Simulation summary

Rh$_{2}$Sn$_{3}$Pb [Fmm2, No. 42] by r2SCAN meta-GGA → density of states N(E) averaged over approximately E$_{F}$ ± 0.4 eV 0.418 states/eV per atom, RhSn$_{2}$–RhPb$_{2}$ mixing energy (I4/mcm endmembers as reference) 15.68 meV per atom